Calculated properties

tetragonal zirconium vanadium carbide (Zr$_2$VC$_3$) in I4/mmm, using the Zr$_2$TiC$_3$ cell parameters
functional: WC
electronic density of states near the Fermi level (within about 0.2 eV): 0.425 states/eV per atom

BaAu2P4 in I4/mmm
functional: LAK
electronic density of states near the Fermi level (within about 0.2 eV): 0.279 states/eV per atom

Pt2Mo-type VNi$_2$, under uniaxial strain of +3% in the [001] direction, other dimensions fixed
functional: HSE06
electronic density of states near the Fermi level (within about 0.2 eV): 0.594 states/eV per atom
mean Fermi speed: 5.051 10⁵ m/s
strain-induced change in total energy: 10.93 meV atom⁻¹
uniaxial tensile stress (negative in compression): 10.22 GPa

WAlB in Cmcm
functional: vdW-DF2
electronic density of states near the Fermi level (within about 0.2 eV): 0.214 states/eV per atom

Cu3Au-type PtCu$_3$, under 3 GPa pressure
functional: PBEsol
electronic density of states near the Fermi level (within about 0.2 eV): 0.485 states/eV per atom

MgRuGe2O6 in C2/m
functional: LDA
electronic density of states near the Fermi level (within about 0.2 eV): 0.185 states/eV per atom

Fe3Ga in Immm, +1% uniaxial strain along [010]
functional: SCAN
electronic density of states near the Fermi level (within about 0.2 eV): 0.483 states/eV per atom
mean Fermi speed: 4.618 10⁵ m/s
spin polarisation near the Fermi level: -32.49 %
largest on-site spin moment: 2.636 Bohr magnetons
lab value: unstrained Fe3Ga (Fm-3m): ordered moment = 1.5 μB (for Fe, 298 K, site A)

tetragonal intermetallic Ti$_2$ZnSn in I4/mmm
functional: HSE06
electronic density of states near the Fermi level (within about 0.2 eV): 0.507 states/eV per atom
mean Fermi speed: 5.008 10⁵ m/s
isotropic shear modulus μ (Hill approximation): 72.80 GPa
E$_{VRH}$: 181.1 GPa
elastic constant C$_{11}$: 187.9 GPa
elastic constant C$_{12}$: 86.35 GPa